First-principles data

crystal & symmetry & method & result \\
\hline
HgSeO2F & P-1 & r2SCAN meta-GGA & r2SCAN high-frequency relative permittivity 3.58 \\
hexagonal GaNi & P6/mmm & r2SCAN meta-GGA & theoretical band gap 0.0 eV \\